Within r2SCAN meta-GGA, Mn$_{5}$Fe$_{2}$ (space group C2/m) is found to have a rigidity modulus of 57 GPa and a Young modulus of 141 GPa.
Sm$_{2}$Fe$_{4}$Co$_{13}$ (space group R3m) was studied in r2SCAN meta-GGA, where its V/N equals 13.1 Å^3/atom.
Within the study of doping limits (r2SCAN+rVV10, against HSE06's band edges), Bi$_{2}$TeS$_{2}$ (space group R3m) is found to have an n-type doping limit below the CBM of -0.16 eV and a p-type pinning level E$_{pin}$ − E$_{VBM}$ of 0.22 eV.
Within DD-r2SCANH with spin-orbit coupling, PbSb2O6-type CaSb2O6 (space group P-31m) is found to have a DD-r2SCANH minimum direct gap minus fundamental gap of 0.31 eV.
CuCrVS$_{4}$ (space group Imma) was studied in r2SCAN meta-GGA, where its bulk modulus equals 99 GPa.
Within r2SCAN meta-GGA, InTi$_{4}$N$_{3}$ (space group P6$_{3}$/mmc) is found to have a V/N of 11.8 Å^3/atom.
Within r2SCAN meta-GGA, a $\mathrm{P_{i}}$ center in Pt$_{3}$Sn$_{2}$Sb$_{4}$ (space group Pm) is found to have an E$_{bind}$ (single P interstitial) of -1.40 eV, a relaxation volume of one P interstitial of 14.2 Å3 and a net spin moment change of the simulation cell after inserting one phosphorus atom of 0.00 Bohr magnetons.
Within RPBE, a (010) slab of Sm$_{3}$Pd$_{2}$Ge$_{3}$ (space group Cmcm) is found to have a H adsorption energy (RPBE) of -0.05 eV.
Cs$_{3}$As$_{2}$Cl$_{9}$ (space group P$\bar{3}$m1) was studied in r2SCAN+rVV10, where its V/N equals 29.5 Å^3/atom.
Zr$_{3}$ZnS (space group Cmcm) was studied in r2SCAN meta-GGA, where its formation energy per atom equals -0.88 eV atom⁻¹.
Within r2SCAN meta-GGA, a (211) slab of Ta$_{2}$Ga (space group I4/mcm) is found to have a workfunction of 4.46 eV.
spinel LiTi2O4 (space group Fd-3m) (element: H) was studied in the filling of voids (a learned potential's choice of filling), where its moles of H atoms taken up per mole of host formula units equals 6.